DFT results

We ran DFT-PBE on a (110) film of GaP (thickness of about 12 Å, with substitution of the outermost P by N) and found that its computed E_gap is 0.00 eV.
When the (11-20) surface of CdHgZnSe3 [P3m1] (4.2 Å film) is calculated with DFT-HSE06, the computed E_gap is 2.62 eV.
We ran HSE06@PBE on antifluorite Ca2Si(111) surface (8.3 Å thick layer) and found that its computed E_gap is 1.37 eV. Measurements on bulk Ca2Si (Pnma) find a band gap of 0.9 eV (298 K).
When trigonal In2GaAlN4(11-20) surface [P3m1, No. 156] (5.1 Å thick layer) is calculated with HSE06@PBE, the computed E_gap is 1.57 eV.